Calculated properties

crystal  space group  case  method  remark  aluminum-27 A-tensor principal value closest to zero [MHz]  intermediate-magnitude principal value of the ²⁷Al hyperfine tensor [MHz]  largest-magnitude principal value of the ²⁷Al hyperfine tensor [MHz]
α-Al2O3  R-3c  Ge on Al's site next to a vacancy of Al, charge -1, spin 1/2, about C1 symmetry, nucleus: Al with 6 O at 1.86 to 1.94 Å, 1.89 Å from the atom with the most spin  HSE06  the isotropic part lacks core polarization  -17.2  -20.4  -20.7
wurtzite aluminium nitride  P6₃mc  N-on-Al antisite, charge -1, spin 1/2, about Cs symmetry, nucleus: Al with 4 N at 1.85 to 1.92 Å, 2.98 Å from the atom with the most spin, mean of 2 alike  HSE06  the isotropic part lacks core polarization  -2.90  -4.68  -5.12
4H-carborundum  P6₃mc  Al dopant on a Si site complexed with the O interstitial, 4H polytype, charge 0, spin 1/2, on the quasi-cubic site of Si, about Cs symmetry, nucleus: Al with 1 O at 1.86 Å and 4 C at 1.93 to 2.36 Å, part of the defect, 2.36 Å from the atom with the most spin  HSE06  the isotropic part lacks core polarization  -8.60  -10.9  -12.0
InGaZnO4  P2/m  Al on Ga's site next to interstitial O, Ga and Zn ordered in rows, charge +1, spin 1/2, about Cs symmetry, nucleus: Al with 5 O at 1.81 to 1.95 Å, part of the defect, 1.95 Å from the atom with the most spin  HSE06  the isotropic part lacks core polarization  -4.19  -6.98  -7.34